{"compound": "wurtzite GaN", "system": "Mn at the Ga position, in its lowest form at each charge", "method": "r2SCAN", "remark": "not checked against measurements", "minimum principal component of the elastic dipole tensor for q = 0 (positive = expansive) [eV]": -2.7, "second-largest principal component of the elastic dipole tensor for charge state 0 (positive if the defect expands the lattice) [eV]": 2.9, "largest eigenvalue of the defect force-dipole tensor at charge 0 (positive when the defect expands the lattice) [eV]": 4.4}
{"compound": "4H-SiC", "system": "F at the C position complexed with N at the C position, in its lowest form at each charge", "method": "r2SCAN", "remark": "not checked against measurements", "lowest of the three principal elastic dipole components, charge -1, Fermi level pinned to the VBM (positive = lattice dilation) [eV]": -0.5, "intermediate principal value of the elastic dipole tensor (positive = expansive) for charge state -1, Fermi level at the VBM [eV]": 4.6, "largest elastic dipole eigenvalue at charge -1, Fermi energy at the valence-band maximum (positive if the lattice expands) [eV]": 22.3}
{"compound": "polar orthorhombic HfO2", "space_group": "Pca21", "system": "B in an interstitial position, in the lowest form on its migration path", "method": "HSE06", "remark": "a rival form or path lies close; not checked against measurements", "lowest of the three principal elastic dipole components, charge -1, Fermi level pinned to the VBM (positive = lattice dilation) [eV]": -1.8, "intermediate principal value of the elastic dipole tensor (positive = expansive) for charge state -1, Fermi level at the VBM [eV]": 10.6, "largest elastic dipole eigenvalue at charge -1, Fermi energy at the valence-band maximum (positive if the lattice expands) [eV]": 19.6}